Calculated properties

rhombohedral BaIr2RhGa4 in R-3m, Pt-on-Ir substitution (PtIr), substituted fraction x = 1/8
functional: HSE
N(E) within ~0.4 eV of EF: 0.319 states/eV per atom